Calculated properties

WPt3Ni, slab cut parallel to the (010) plane, about 14 Å thick (on the ordered crystal's own axes) | TASK | electron work function 4.93 eV
Y2Hf2Ir3 [R-3m], (10-11) surface, 11.7 Å film | HISS | electron work function 3.08 eV
NbW(100) surface [P4/nmm, tetragonal], 11.3 Å film | r2SCAN+SOC | electron work function 4.61 eV
Nb2MoSe6 [C2/m, monoclinic], 2D sheet, 2 layers | v2-sregTM | electron work function 5.37 eV